{"compound": "4H-carborundum", "system": "complex formed by an oxygen interstitial and phosphorus incorporated on the silicon sublattice, 4H polytype, charge -1, on the Si site with 4 C at 1.88 to 1.89 Å, atom: P with 1 O at 1.77 Å and 4 C at 1.88 to 1.92 Å, part of the defect", "method": "HSE06 ΔSCF on r2SCAN geometries", "remark": "such values missed their lab check, which had only other elements", "P 2p core-level binding energy shift relative to substitutional P on the Si site in charge state +1 [eV]": -0.94}
{"compound": "HCl adsorbed on Si(100)-(2×1), with one NH2 and one H on each dimer, and every NH2 on the same side of the row", "system": "coverage 0.85 per nm², intact", "method": "HSE06-D3//r2SCAN+rVV10", "remark": "not checked against measurements; at best metastable, as a reacted form is lower in r2SCAN+rVV10", "adsorption energy (negative if bound) [eV]": -0.28}
{"compound": "interstitial H in amorphous In-Ga oxide (In:Ga = 1:1)", "system": "180-atom sample no. 3", "method": "r2SCAN + transition-state theory", "remark": "a learned potential made the glass; the activation energy is too high, to judge by measurements", "E_a of defect diffusion in charge state +1, 100–400 °C [eV]": 1.41, "log10 D_0 (cm²/s), q = +1, 100–400 °C": -0.9}
{"compound": "perovskite SrTiO3 with 4 Ca for Sr in 8 formula units", "system": "one quasi-random cell, (001) film at 0% biaxial strain, space group Pm", "method": "r2SCAN+rVV10", "remark": "not checked against measurements; for one orientation of the dopants", "effective coordination number of Ca": 8.2, "max. Ca displacement from ideal site [Å]": 0.45, "mean distance between titanium and its coordinating neighbours [Å]": 1.941, "shortest Ti–X bond (X = any bonded atom) [Å]": 1.829, "effective coordination number of Ti": 5.7, "max. Ti displacement from ideal site [Å]": 0.16}